Calculated properties

Within HSE06, the (11-20) surface of ZnZr(SO4)3 [R3c] (ending in 4 O over S and S, from the bulk band edges) is found to have an electron affinity of 4.83 eV.
Within r2SCAN, the (10-1) face of ordered GeTe0.5S0.5 [P21/m] (outermost layer Ge, subsurface S, from the bulk band edges) is found to have an electron affinity of 3.85 eV.
The (011) face of Ga2La4O9 [P21/c] (outermost layer O, subsurface O and 2 Ga, from the bulk band edges) was studied in HSE06, where its electron affinity equals 1.04 eV.
The (10-10) face of CaIr2P2 [P3221] (outermost layer P, subsurface Ca, from the bulk band edges) was studied in HSE06, where its electron affinity equals 3.24 eV.
Within r2SCAN+rVV10, the (102) face of ordered Mg0.25Hg0.5Cd0.25Te [I-42m] (outermost layer MgHg2CdTe4, subsurface MgHg2CdTe4, from the bulk band edges) is found to have an electron affinity of 4.71 eV.
The (110) face of P2Pd [C2/c] (outermost layer half a layer of P, subsurface Pd, from the bulk band edges) was studied in r2SCAN, where its electron affinity equals 4.18 eV.
The (11-22) face of CoO6RuSr [P312] (outermost layer half a layer of O, subsurface O, half a layer of O and SrCoRu, from the bulk band edges) was studied in r2SCAN+U, where its electron affinity equals 5.92 eV.
Within r2SCAN, the (110) face of periclase (MgO) (outermost layer MgO, subsurface MgO, from the bulk band edges) is found to have an electron affinity of 0.11 eV. Experimentally, MgO (Fm-3m) has an electron affinity of 1 eV.